We ran r²SCAN on Zr3GeO8 (space group I-42m) (-1% biaxial strain in the (110) plane) and found that its static dielectric constant is 23.0.
When Ca2SnO4 (space group Pbam) (at 9 GPa) is calculated with GGA-PBEsol, the static dielectric constant is 10.9.
When two-layer pseudowollastonite (calcium metasilicate) (space group C2/c) (-1% biaxial strain in the (001) plane) is calculated with r²SCAN, the static dielectric constant is 8.9. In the lab, unstrained CaSiO3 (α, C2/c) shows a static permittivity of 6.82 (ceramic, at microwave frequency).
When BiSF (space group P63mc) is calculated with r²SCAN, the static dielectric constant is 33.6.
We ran GGA-PBEsol on Al4PAsSb2 (space group P-4m2) (remark: doubtful) and found that its static dielectric constant is 12.6.
When gamma-tellurium dioxide (-1.2% uniaxial strain along [100]) is calculated with r²SCAN, the static dielectric constant is 15.5. As measured, unstrained TeO2 (P41212) has a static permittivity of 23.4 (single crystal, 298 K).
We ran GGA-PBEsol on monoclinic wolframite scandium niobate (-2% uniaxial strain along [001]) and found that its static dielectric constant is 25.4.
We ran GGA-PBEsol on In2AlGaS4 (space group P1) (on the lattice of In2AlGaSe4) and found that its static dielectric constant is 22.6.
When Cs2SeF2Cl4 (space group I4/mmm) (+1.5% uniaxial strain along [110]) is calculated with r²SCAN, the static dielectric constant is 7.1.
We ran GGA-PBEsol on Ba2SrAs2 (space group P-3m1) (remark: doubtful) and found that its static dielectric constant is 21.0.
We ran GGA-PBEsol on Ag2CuTaTe4 (space group P-42m) (at 3 GPa) and found that its static dielectric constant is 10.3.
When CdTiTeO6 (space group P312) is calculated with r2SCAN+D3(BJ), the static dielectric constant is 15.5.
We ran r²SCAN on LuCuO2 (space group P6_3/mmc) (-0.5% biaxial strain in the (10-10) plane) and found that its static dielectric constant is 10.4.
When ScAsS3 (space group R3c) is calculated with GGA-PBEsol, the static dielectric constant is 18.7.
When ScGa2AlN4 (space group Pmm2) is calculated with r²SCAN, the static dielectric constant is 10.4.
We ran GGA-PBEsol on KTaO3 (potassium tantalate) (space group R-3) (remark: doubtful: two programs disagree under PBEsol) and found that its static dielectric constant is 10.2. Experimentally, KTaO3 (cubic perovskite, Pm-3m) has a static permittivity of 242 (298 K).